We ran r²SCAN on ScTiO (P3m1) and found that its net magnetization is 0.15 μ_B/atom.
When Ho2AuIn3 (No. 156) is calculated with r²SCAN (remark: 4f moments left out), the net magnetization is 0.00 μ_B/atom.